First-principles data

According to DD-r2SCAN, an arsenic-on-gallium substitution (As_Ga) in hexagonal gallium(III) nitride (global-minimum configuration found for each charge state) (remark: not checked against measurements) has a (+2/0) CTL above the VBM of 2.99 eV, a dε(+2/0)/dP, referenced to the VBM of 17 meV/GPa and a rate of change with pressure of E_C − E_T for the (+2/0) level of 20 meV/GPa.

At the HSE06 on r2SCAN geometries level, interstitial Mo in amorphous La2O3 (averaged over the lowest-energy site in each cell) (remark: not checked against measurements; a learned potential made the glass; this method may prefer other sites) shows a (+6/+5) CTL above the VBM of 2.02 eV, a (+5/+4) CTL above the VBM of 2.53 eV and a (+4/+3) CTL above the VBM of 2.83 eV.

According to rev-vdW-DF2, substitutional Sc on the Mo site in freestanding 2H-MoTe2 monolayer (remark: such values missed their lab check) has a (-1/-2) CTL above the VBM of 1.14 eV, a (-1/-2) CTL below the CBM of -0.03 eV and an ε(-1/-2) − E_vac of -3.94 eV.

At the r2SCAN with HSE06 band edges level, a zinc-on-cerium substitution (Zn_Ce) in fluorite cerium(IV) oxide (remark: r2SCAN misplaces the host's 4f levels; the host's gap may be too narrow; the carriers probably lie mostly on the host's atoms) shows a (+1/0) CTL above the VBM of 1.23 eV, a (+1/0) CTL below the CBM of 2.40 eV, a (0/-2) CTL above the VBM of 1.58 eV and a (0/-2) CTL below the CBM of 2.05 eV.

According to HSE06, a vacancy on the oxygen sublattice (V_O) in alpha-quartz silicon dioxide [P3_221] (N↑ − N↓ equivalent to 1 μB at q = +1 and 0 μB at q = 0, higher-lying local minimum at q = 0) (remark: one charge is never the lowest (negative U)) has a (+1/0) CTL above the VBM of 4.95 eV and a (+1/0) CTL below the CBM of 2.87 eV.

According to HSE06, the phosphorus interstitial (P_i) in zinc-blende gallium antimonide [F-43m] (remark: an unsure finite-size correction; not converged with the cell's size; a lower state may be missing; spin-orbit coupling matters here, and is left out; a charge may not be stable; this method missed its lab check) has a (+1/0) CTL above the VBM of 0.43 eV, a (+1/0) CTL below the CBM of 0.45 eV, a (0/-1) CTL above the VBM of 0.50 eV and a (0/-1) CTL below the CBM of 0.38 eV.

At the HSE06 + a hydrogenic model with r2SCAN's band mass level, Gd on Li's site in ferroelectric LiTaO3 [R3c] (remark: the host's gap is unsure; 4f levels left out) shows a (+2/+1) CTL above the VBM of 5.42 eV and a (+2/+1) CTL below the CBM of 0.06 eV.

According to r2SCAN, a vacancy on the oxygen sublattice (V_O) in monoclinic zirconium oxide (global-minimum configuration found for each charge state) (remark: not checked against measurements) has a (+2/+1) CTL above the VBM of 2.86 eV, a dε(+2/+1)/dP, referenced to the VBM of -8 meV/GPa and a rate of change with pressure of E_C − E_T for the (+2/+1) level of 9 meV/GPa.

According to G₀W₀@r2SCAN + r2SCAN relaxation energies, interstitial Co in ScAl7N8 [Cm] (an ordered alloy) (remark: a lower state may be missing; less sure for a partly filled d or f shell; an unsure finite-size correction; the host's gap may be too narrow; not converged with the cell's size; not checked against measurements) has a (+3/+2) CTL above the VBM of 1.52 eV.

According to r2SCAN, a nickel-on-silicon substitution (Ni_Si) in zinc-blende SiGe (ordered alloy, total magnetic moment 2 μB for q = 0 and 1 μB for q = -1) (remark: the same atoms are lower as another defect; the spin is unsure; this method missed its lab check) has a (0/-1) CTL above the VBM of 0.37 eV and a (0/-1) CTL below the CBM of 0.41 eV.

According to G₀W₀@r2SCAN + r2SCAN relaxation energies, interstitial W in zinc-blende ZnSe [F-43m] (remark: a lower state may be missing; spin-orbit coupling matters here, and is left out; less sure for a partly filled d or f shell; the host's gap may be too narrow; not converged with the cell's size; not checked against measurements) has a (+1/0) CTL above the VBM of 2.45 eV.

According to r2SCAN with HSE06 band edges, interstitial P in YAG (Y3Al5O12) [Ia-3d] (remark: a lower state may be missing; the host's gap may be too narrow) has a (+1/-1) CTL above the VBM of 4.39 eV and a (+1/-1) CTL below the CBM of 1.87 eV.

At the r2SCAN with HSE06 band edges level, interstitial Ru in InAl7N8 [Cm] (an ordered alloy) (remark: a lower state may be missing; less sure for a partly filled d or f shell; an unsure finite-size correction; the host's gap may be too narrow; not converged with the cell's size) shows a (+3/+2) CTL above the VBM of 0.67 eV, a (+3/+2) CTL below the CBM of 3.86 eV, a (+2/+1) CTL above the VBM of 3.30 eV and a (+2/+1) CTL below the CBM of 1.23 eV.

At the DD-RSH-CAM + a hydrogenic model with r2SCAN's band mass level, As on Cd's site in zinc-blende CdS [F-43m] shows a (+1/0) CTL above the VBM of 2.65 eV and a (+1/0) CTL below the CBM of 0.03 eV.

At the r2SCAN level, a vacancy on the gallium sublattice (V_Ga) in beta-gallia (gallium site having 4 oxygen neighbours, mean distance 1.84 Å, excess of spin-up over spin-down worth 1 μB at charge 0 and 2 μB at charge -1, charge 0 relaxed to a metastable form) (remark: one charge is never the lowest (negative U); may be a broken-symmetry spin state; this method missed its lab check) shows a (0/-1) CTL above the VBM of 0.43 eV and a (0/-1) CTL below the CBM of 2.59 eV.

At the HSE06 level, a rhenium substitutional (Re_C) in carbon (C) [Fd-3m] (remark: not converged with the cell's size; spin-orbit coupling matters here, and is left out; less sure for a partly filled d or f shell; the host's gap may be too narrow) shows a (0/-1) CTL above the VBM of 3.21 eV and a (0/-1) CTL below the CBM of 2.09 eV.

According to G₀W₀@r2SCAN + r2SCAN relaxation energies, the boron interstitial (B_i) in GaAl7N8 [Cm] (alloy with ordered site occupancies) (remark: a lower state may be missing; the host's gap may be too narrow; not converged with the cell's size; not checked against measurements) has a (+2/+1) CTL above the VBM of 3.13 eV, a (+1/0) CTL above the VBM of 3.94 eV and a (0/-1) CTL above the VBM of 4.30 eV.

At the G₀W₀@r2SCAN + r2SCAN relaxation energies level, an arsenic-on-oxygen substitution (As_O) in rutile germanium oxide (remark: an unsure finite-size correction; the host's gap may be too narrow; not converged with the cell's size; not checked against measurements) shows a (+3/+1) CTL above the VBM of 2.76 eV.

At the DD-RSH-CAM level, the boron interstitial (B_i) in monoclinic arsenic(III) selenide [P2_1/c] (remark: a lower state may be missing; this method missed its lab check) shows a (+1/0) CTL above the VBM of 1.16 eV, a (+1/0) CTL below the CBM of 1.02 eV, a (0/-1) CTL above the VBM of 1.41 eV and a (0/-1) CTL below the CBM of 0.78 eV.

According to DD-RSH-CAM, a palladium-on-titanium substitution (Pd_Ti) in rutile (titania) (remark: less sure for a partly filled d or f shell; a charge may not be stable) has a (0/-1) CTL above the VBM of 2.01 eV, a (0/-1) CTL below the CBM of 2.06 eV, a (-1/-2) CTL above the VBM of 2.14 eV and a (-1/-2) CTL below the CBM of 1.94 eV.

According to PBEsol on r2SCAN geometries, interstitial Zn in amorphous Si3N4 (averaged over the lowest-energy site in each cell) (remark: not checked against measurements; a learned potential made the glass; the guest binds to a flaw of the glass in some cells; a charge between them is left out, as it didn't stay on the guest) has a (+2/0) CTL above the VBM of 1.15 eV.

At the r2SCAN level, an extra Ru atom in amorphous Ga2O3 (mean over cells' lowest sites) (remark: not checked against measurements; a learned potential made the glass; an electronic state is unsure) shows a (+3/+1) CTL above the VBM of 1.91 eV.

At the HSE06 level, Nb on Mo's site beside N on S's site in free-standing monolayer 2H-MoS2 (remark: depends on the cell's size; such values missed their lab check) shows a (+1/0) CTL above the VBM of -0.21 eV, a (+1/0) CTL below the CBM of 2.44 eV and an ε(+1/0) − E_vac of -6.59 eV.

According to DD-RSH-CAM, a nitrogen-on-oxygen substitution (N_O) in tetragonal barium titanium oxide (substitutional on Wyckoff letter c (multiplicity 2), titanium coordination number 2, mean neighbour distance 1.99 Å) (remark: the perfect host is probably unstable at 0 K; a charge may not be stable; this method missed its lab check) has a (+4/+3) CTL above the VBM of 1.72 eV, a (+4/+3) CTL below the CBM of 2.63 eV, a (+3/+2) CTL above the VBM of 1.89 eV and a (+3/+2) CTL below the CBM of 2.46 eV.